Calculated properties

compound & symmetry & system & lab value & functional & remark & result \\
\hline
cubic ZnPdP & F$\bar{4}$3m & - & - & vdW-DF-cx & - & density of states within about 0.2 eV of the Fermi level 0.433 states/eV per atom; mean Fermi velocity 7.184 10⁵ m/s \\
rhombohedral InAl$_{3}$Sb$_{2}$As$_{2}$ & R3m & - & - & WC & - & theoretical smallest direct gap 0.202 eV \\
ScInO3 & Pmn21 & - & - & DFT (PBEsol) & - & highest zone-centre vibration of the computed cell 621.7 cm⁻¹ \\
monoclinic Sn$_{5}$Ge$_{3}$Si$_{2}$ & Cm & - & - & DFT-LDA & doubtful: the gap is so narrow that the bands may be inverted & hole mass (harmonic mean over directions) 0.042 m_e \\
rhombohedral Hf$_{3}$O & R$\bar{3}$c & - & - & r2SCAN meta-GGA & without LO-TO splitting & highest zone-center phonon 451 cm-1 \\
Sn3GeS8 & C2 & - & - & HSE06 hybrid DFT & doubtful: it includes the strain energy of another functional's geometry & energy of mixing from GeS2 and SnS2 in the I-42d structure -1.495 meV/atom \\
monoclinic LiSn$_{2}$I$_{5}$ & C2 & - & - & DFT-LDA & - & bulk modulus 21 GPa \\
orthorhombic Mo$_{4}$Pt$_{3}$Cu & Cmm2 & in the Mo$_{4}$Pt$_{3}$Ag lattice & - & rev-vdW-DF2 & - & density of states within about 0.2 eV of the Fermi level 0.688 states/eV per atom \\
chalcopyrite zinc silicon nitride & - & - & - & WC & without LO-TO splitting & highest zone-center phonon 890 cm-1 \\
MgLu2O4 & Cmce & - & - & DFT (PBEsol) & - & formation energy -3.18 eV/atom \\
chalcopyrite zinc tin arsenide & I$\bar{4}$2d & under biaxial strain of -0.5% in the (001) plane & unstrained ZnSnAs2 (chalcopyrite, I-42d): band gap = 0.73 eV (at Γ) & GW (G₀W₀@HSE06) & - & theoretical band gap 0.79 eV \\
trigonal AlGa$_{3}$P$_{3}$Sb & P3m1 & - & - & GFN1-xTB (tight binding) & without LO-TO splitting & highest zone-center phonon 371 cm-1 \\